Simulation summary

With hybrid DFT (HSE06), we obtain for AuGaSe2 [C2] a computed band gap of 2.20 eV.
When Ta (Im-3m) is measured, the work function is 4.15 eV (single crystal, (001) face). With DFT (r2SCAN), we obtain for the (001) surface of Ta [Fm-3m] a WF of 4.58 eV.
Calculations on Ti8C5 [R-3m] with DFT (r2SCAN) yield a ρ of 4.58 g/cc, an energy above the lowest-energy combination of other phases of 21 meV per atom, an atomization energy per atom of 6.66 eV/atom and a density of states at the Fermi level of 0.34 per eV per atom.
Calculations on Y3Ni6N [Pmn21] with DFT (r2SCAN) yield a ρ of 6.85 g/cc, an energy above the lowest-energy combination of other phases of 89 meV per atom, an atomization energy per atom of 5.09 eV/atom and a density of states at the Fermi level of 0.61 per eV per atom.